AlIn$_{2}$Sb$_{3}$ (P3m1, trigonal) by LDA → average volume per atom 32.0 A^3/atom
Co$_{3}$Ge$_{2}$SiTa$_{3}$ (P$\bar{6}$, hexagonal) by MACE-MPA-0 (machine-learned potential) → average volume per atom 13.8 A^3/atom
BaO$_{6}$PbZr$_{2}$ (Pmm2, orthorhombic) by GGA-PBEsol → average volume per atom 14.6 A^3/atom
AsGaIn$_{2}$N$_{2}$ (P3m1, trigonal) by PBE+D3 (remark: doubtful: the cell isn't fully relaxed) → average volume per atom 18.2 A^3/atom